At the DFT (PBE) level, Fe (Fm-3m, #225) (remark: doubtful) shows a D(E) averaged from about 0.4 eV below to about 0.4 eV above EF of 1.625 states/eV per atom. At the DFT (PBEsol) level, a neutral P-on-Br antisite (2-fold site) in Sc2PBr3 (P4/mmm) (24-atom cell) shows a D(E) averaged from about 0.4 eV below to about 0.4 eV above EF of 0.349 states/eV per atom. At the DFT (r2SCAN) level, the neutral oxygen interstitial (O_i) in CaRh2 (Fd-3m, #227) (24 atoms per supercell) shows a D(E) averaged from about 0.4 eV below to about 0.4 eV above EF of 0.750 states/eV per atom. At the PW91 level, CoIrPt4Ni2Si8 (Cm, #8) shows a D(E) averaged from about 0.4 eV below to about 0.4 eV above EF of 0.282 states/eV per atom. At the DFT (PBEsol) level, NaAuPb (Fmmm) shows a D(E) averaged from about 0.4 eV below to about 0.4 eV above EF of 0.344 states/eV per atom. According to DFT (r2SCAN), RbWN2F (P4/mmm) has a D(E) averaged from about 0.4 eV below to about 0.4 eV above EF of 0.322 states/eV per atom. According to DFT-LDA, a silicon dopant on an aluminum site (Si_Al) (4-fold site) in CaInAl2As (P3m1, #156) (1 out of 12) has a D(E) averaged from about 0.4 eV below to about 0.4 eV above EF of 0.371 states/eV per atom. According to DFT (PBE), Mo3RuNi2Si3 (P3m1, #156) has a D(E) averaged from about 0.4 eV below to about 0.4 eV above EF of 0.425 states/eV per atom. At the DFT (PBEsol) level, CsAg4Se3 (P4/mmm, #123) shows a D(E) averaged from about 0.4 eV below to about 0.4 eV above EF of 0.380 states/eV per atom. At the vdW-DF-C09 level, an arsenic dopant on a sulfur site (As_S) (next to 3 Zr) in ZrMoS4 (P-6m2, #187) (1 out of 16) shows a D(E) averaged from about 0.4 eV below to about 0.4 eV above EF of 0.309 states/eV per atom. According to SCAN, CoCuAl4 (P4/mmm, #123) has a D(E) averaged from about 0.4 eV below to about 0.4 eV above EF of 0.450 states/eV per atom. At the DFT (PBEsol) level, Mo3Sb7 (Im-3m, #229) (remark: doubtful: the average over energy may be far from the value at the Fermi level itself, and can even change the other way) shows a D(E) averaged from about 0.4 eV below to about 0.4 eV above EF of 0.707 states/eV per atom. At the DFT (PBE) level, a potassium dopant on a barium site (K_Ba) in BaAl4 (I4/mmm, #139) (1 out of 5) shows a D(E) averaged from about 0.4 eV below to about 0.4 eV above EF of 0.275 states/eV per atom. According to r2SCAN+D3(BJ), SnSTe (P3m1, #156) has a D(E) averaged from about 0.4 eV below to about 0.4 eV above EF of 0.254 states/eV per atom. At the DFT (PBE) level, a tungsten dopant on a molybdenum site (W_Mo) (site 2 of 2) in MoN (P6_3/mmc, #194) (1 out of 16) shows a D(E) averaged from about 0.4 eV below to about 0.4 eV above EF of 0.418 states/eV per atom. According to DFT (PBEsol), a neutral Ti vacancy (site 2 of 2) in NbTi3O8 (Cmmm) (24-atom cell) has a D(E) averaged from about 0.4 eV below to about 0.4 eV above EF of 0.360 states/eV per atom. According to PBE+D3(BJ), CuO (P4_2/mmc, #131) (ε_biaxial = +1%, strain plane (001)) has a D(E) averaged from about 0.4 eV below to about 0.4 eV above EF of 0.582 states/eV per atom. At the DFT (PBEsol) level, Sn substituting for As in PdAs2 (Pa-3) (1 in 16) shows a D(E) averaged from about 0.4 eV below to about 0.4 eV above EF of 0.339 states/eV per atom. According to revPBE, Ti2CoNiSi2 (P2_1/m, #11) has a D(E) averaged from about 0.4 eV below to about 0.4 eV above EF of 0.722 states/eV per atom. At the DFT (PBE) level, PdNiSi2 (Pmn21) shows a D(E) averaged from about 0.4 eV below to about 0.4 eV above EF of 0.305 states/eV per atom. At the DFT (PBEsol) level, the neutral gold vacancy (V_Au) (next to 12 Au) in CrAu7 (Fm-3m, #225) (32 atoms per supercell) shows a D(E) averaged from about 0.4 eV below to about 0.4 eV above EF of 0.358 states/eV per atom, a DOS spin polarization near EF of 12.58 %, a net spin magnetisation per cell of 17.68 Bohr magnetons and a largest on-site spin moment of 3.709 Bohr magnetons. According to AM05, Hf2CN (P4/mmm, #123) (remark: doubtful) has a D(E) averaged from about 0.4 eV below to about 0.4 eV above EF of 0.222 states/eV per atom and a ΔH_mix relative to HfC (Fm-3m) and HfN (Fm-3m) of -54.24 meV atom⁻¹. According to DFT (PBE), a boron dopant on an aluminum site (B_Al) (next to 9 Al and 3 Cu) in CuAl3 (C2/m, #12) (1 out of 27) has a D(E) averaged from about 0.4 eV below to about 0.4 eV above EF of 0.354 states/eV per atom. At the DFT (r2SCAN) level, the neutral hydrogen interstitial (H_i) in GeSi3C3Sn (R3m, #160) (32 atoms per supercell) shows a D(E) averaged from about 0.4 eV below to about 0.4 eV above EF of 0.078 states/eV per atom. According to DFT-LDA, a neutral Sc vacancy in rock-salt ScAs (Fm-3m) (32-atom cell) has a D(E) averaged from about 0.4 eV below to about 0.4 eV above EF of 0.257 states/eV per atom. At the DFT (PBE) level, the neutral copper vacancy (V_Cu) (next to 4 Al and 4 Cu) in β1-Cu3Al (32 atoms per supercell) shows a D(E) averaged from about 0.4 eV below to about 0.4 eV above EF of 0.290 states/eV per atom. At the vdW-DF level, NbCr2Ga (Ama2, #40) shows a D(E) averaged from about 0.4 eV below to about 0.4 eV above EF of 0.883 states/eV per atom. According to DFT (PBE), WMoO4 (Cmmm, #65) has a D(E) averaged from about 0.4 eV below to about 0.4 eV above EF of 0.333 states/eV per atom. According to DFT (PBE), a lead dopant on a zirconium site (Pb_Zr) (next to 2 C and 4 N) in Zr4CN3 (Pm-3m, #221) (doped with 25% lead) has a D(E) averaged from about 0.4 eV below to about 0.4 eV above EF of 0.318 states/eV per atom. According to DFT (PBE), a copper dopant on a cobalt site (Cu_Co) in CoNiSi4 (Pmmn, #59) (1 out of 4) has a D(E) averaged from about 0.4 eV below to about 0.4 eV above EF of 0.198 states/eV per atom. According to DFT (PBEsol), a neutral N vacancy (next to 2 In and 4 Y) in YScIn2N4 (P4/mmm) (32-atom cell) (remark: doubtful) has a D(E) averaged from about 0.4 eV below to about 0.4 eV above EF of 0.093 states/eV per atom. According to MS2, CoNi3Si8 (Pm-3m, #221) has a D(E) averaged from about 0.4 eV below to about 0.4 eV above EF of 0.173 states/eV per atom.